First-principles data

compound; symmetry; method; result
tetragonal VPt3Zn2; No. 123; DFT-r2SCAN; "stiffness coefficient c11 349 GPa; stiffness coefficient c12 86.9 GPa; stiffness coefficient c13 168 GPa; stiffness coefficient c33 266 GPa; stiffness coefficient c44 102 GPa; stiffness coefficient c66 69.3 GPa"
hexagonal ThRh2; No. 194; DFT-r2SCAN; "shear modulus G 31.4 GPa; elastic modulus 88.3 GPa; Poisson ratio 0.41; crystallographic density Dx 12.8 g/cm3; bulk modulus B 155 GPa; universal anisotropic index 1.1"
triclinic K2InTiCl6; No. 2; r2SCAN+U+rVV10 shifted to the HSE06 gap; "principal refractive index at 589 nm (24° from b) 1.91; principal refractive index at 589 nm (32° from a) 1.94; principal refractive index at 589 nm (60° from a) 1.97"
tetragonal Zr2IrSi2; No. 127; DFT-r2SCAN; "Bader volume averaged over Zr sites 14.1 Å^3; Bader volume averaged over Ir sites 24.2 Å^3; Bader volume averaged over Si sites 15.4 Å^3"